Simulation summary

We ran r2SCAN+U on CdCl$_6$InPu [P$\bar{3}$1c] and found that its cell volume per atom is 32.2 A^3/atom.
When C10H5F5Fe [P21/m] is calculated with r2SCAN+rVV10, the electron effective mass m* is 2.50 m_e.